Simulation summary

Within r²SCAN, orthorhombic Na₂TaNbO₄ (Pmma) is found to have a crystal density of 7.35 g/cm^3, an energy relative to the most stable decomposition products of 4 meV atom⁻¹ and an E_coh of 5.94 eV per atom.
Within r2SCAN+U, rhombohedral Ni₂O₃ (R-3c) is found to have a crystal density of 6.03 g/cm^3, an energy relative to the most stable decomposition products of 56 meV atom⁻¹ and a N(E_F) of 0.30 per eV per atom. Experimentally, Ni2O3 (phase not stated) has a density of 4.8 g/cm³.
Within r2SCAN+rVV10, orthorhombic LiBaN (Pca2₁) is found to have a crystal density of 4.82 g/cm^3 and an E_coh of 3.44 eV per atom.
orthorhombic InS was studied in r2SCAN+rVV10, where its crystal density equals 5.13 g/cm^3, its energy relative to the most stable decomposition products equals -35 meV atom⁻¹ and its E_coh equals 3.55 eV per atom. In experiments on it, the density is 5.2 g/cm³ (orthorhombic, 298 K).
Within r²SCAN, Er5Ni2In (I4/mcm) is found to have a crystal density of 9.40 g/cm^3 and an energy relative to the most stable decomposition products of 29 meV atom⁻¹.
Within r2SCAN+rVV10, orthorhombic Ba₅O₃Se₂ (Immm) is found to have a crystal density of 5.43 g/cm^3, an energy relative to the most stable decomposition products of 71 meV atom⁻¹ and an E_coh of 5.09 eV per atom.
Within r2SCAN+rVV10, 2H-VTe₂ is found to have a crystal density of 6.47 g/cm^3, an energy relative to the most stable decomposition products of 136 meV atom⁻¹ and an E_coh of 3.72 eV per atom.
orthorhombic NiGa₂O₄ (Imma) was studied in r2SCAN+U, where its crystal density equals 6.01 g/cm^3 and its energy relative to the most stable decomposition products equals 97 meV atom⁻¹.
orthorhombic MgZn₂O₃ (Imm2) was studied in r²SCAN, where its crystal density equals 4.76 g/cm^3, its energy relative to the most stable decomposition products equals 47 meV atom⁻¹ and its E_coh equals 4.23 eV per atom.
cubic NOF₃ (Pa-3) was studied in r2SCAN+rVV10, where its crystal density equals 2.34 g/cm^3, its energy relative to the most stable decomposition products equals -134 meV atom⁻¹ and its E_coh equals 2.63 eV per atom.
PbSiF6 (R-3m) was studied in r2SCAN+rVV10, where its crystal density equals 6.12 g/cm^3, its energy relative to the most stable decomposition products equals -76 meV atom⁻¹ and its E_coh equals 4.82 eV per atom.
tetragonal Pb₃SeS₂ (I4/mmm) was studied in r²SCAN, where its crystal density equals 7.66 g/cm^3, its energy relative to the most stable decomposition products equals 9 meV atom⁻¹ and its E_coh equals 3.48 eV per atom.
perovskite CaHfS₃ was studied in r2SCAN+rVV10, where its crystal density equals 4.84 g/cm^3, its energy relative to the most stable decomposition products equals 19 meV atom⁻¹ and its E_coh equals 5.69 eV per atom.
monoclinic ScSe₂ (C2/m) was studied in r2SCAN+rVV10, where its crystal density equals 4.69 g/cm^3, its energy relative to the most stable decomposition products equals 54 meV atom⁻¹ and its E_coh equals 4.79 eV per atom.
Within r²SCAN, rhombohedral CoSc(BO₃)₂ (R-3) is found to have a crystal density of 4.14 g/cm^3, an energy relative to the most stable decomposition products of 41 meV atom⁻¹ and an E_coh of 6.39 eV per atom.
tetragonal Na₃IrB (P4/nmm) was studied in r²SCAN, where its crystal density equals 3.43 g/cm^3, its energy relative to the most stable decomposition products equals 44 meV atom⁻¹, its E_coh equals 3.46 eV per atom and its N(E_F) equals 0.31 per eV per atom.
monoclinic P₂O₃ (P2₁/c) was studied in r2SCAN+rVV10, where its crystal density equals 2.61 g/cm^3, its energy relative to the most stable decomposition products equals 165 meV atom⁻¹ and its E_coh equals 4.78 eV per atom. Measurements on P2O3 (monoclinic, P21/m) find a density of 2.135 g/cm³. Measurements on P4O6 (P21/m) find a cohesive energy of 4393.7 kJ/mol (enthalpy of atomisation at 298 K).
Within r²SCAN, monoclinic Cs₃Ag (P2₁/m) is found to have a crystal density of 2.63 g/cm^3 and an E_coh of 1.19 eV per atom.
Within r²SCAN, monoclinic SnGeSi₄ (P2/m) is found to have a crystal density of 3.65 g/cm^3, an energy relative to the most stable decomposition products of 53 meV atom⁻¹ and an E_coh of 4.25 eV per atom.
Within r²SCAN, monoclinic SrMg₂Si₂O₇ (C2/c) is found to have a crystal density of 3.36 g/cm^3 and an E_coh of 6.00 eV per atom.
gamma-In₂Se₃ was studied in r2SCAN+rVV10, where its crystal density equals 5.36 g/cm^3, its energy relative to the most stable decomposition products equals -20 meV atom⁻¹ and its E_coh equals 3.35 eV per atom. As measured, In2Se3 (phase not stated) has a density of 5.7 g/cm³ and a cohesive energy of 3.05 eV per atom (heats of formation).
Within r²SCAN, orthorhombic CdGeP₂ (Pna2₁) is found to have a crystal density of 4.56 g/cm^3 and an E_coh of 3.10 eV per atom. When CdGeP2 (chalcopyrite, I-42d) is measured, the density is 4.48 g/cm³.
orthorhombic Pt₃Cu₂In₃ (Cmcm) was studied in r²SCAN, where its crystal density equals 13.15 g/cm^3, its energy relative to the most stable decomposition products equals 25 meV atom⁻¹, its E_coh equals 4.44 eV per atom and its N(E_F) equals 0.29 per eV per atom.
cubic K₄CdGa₁₂Sb₆P₄ (I-43m) was studied in r²SCAN, where its crystal density equals 4.89 g/cm^3, its energy relative to the most stable decomposition products equals 27 meV atom⁻¹ and its E_coh equals 2.88 eV per atom.
Within r²SCAN, Ag3PS4 (Pmn21) is found to have a crystal density of 4.66 g/cm^3, an energy relative to the most stable decomposition products of -21 meV atom⁻¹ and an E_coh of 3.24 eV per atom.
hexagonal RhIn₃ (P6₃/mmc) was studied in PBEsol, where its crystal density equals 9.18 g/cm^3 and its N(E_F) equals 0.386 per eV per atom.
tetragonal Be₃GeAs₂Te₂ (P-4m2) was studied in r²SCAN, where its crystal density equals 4.95 g/cm^3, its energy relative to the most stable decomposition products equals 8 meV atom⁻¹ and its E_coh equals 3.54 eV per atom.
Within r²SCAN, rhombohedral MgTiO₃ (R-3c) is found to have a crystal density of 3.91 g/cm^3, an energy relative to the most stable decomposition products of 127 meV atom⁻¹ and an E_coh of 6.10 eV per atom. When MgTiO3 (hexagonal, R-3) is measured, the density is 3.85 g/cm³ (298 K).
Within r2SCAN+U, tetragonal Pt₂TiO₄ (I4₁/amd) is found to have a crystal density of 8.22 g/cm^3 and an energy relative to the most stable decomposition products of 269 meV atom⁻¹.
Within r2SCAN+rVV10, tetragonal Ag₃GeS₄ (I-42m) is found to have a crystal density of 4.95 g/cm^3, an energy relative to the most stable decomposition products of 43 meV atom⁻¹, an E_coh of 3.44 eV per atom and a N(E_F) of 0.92 per eV per atom.
Within r2SCAN+rVV10, SrPdH4 (C2/c) is found to have a crystal density of 4.60 g/cm^3, an energy relative to the most stable decomposition products of 22 meV atom⁻¹ and an E_coh of 3.10 eV per atom.
Within r2SCAN+rVV10, orthorhombic ThRhPd₂ (Cmcm) is found to have a crystal density of 12.78 g/cm^3, an energy relative to the most stable decomposition products of 34 meV atom⁻¹, an E_coh of 6.11 eV per atom and a N(E_F) of 0.62 per eV per atom.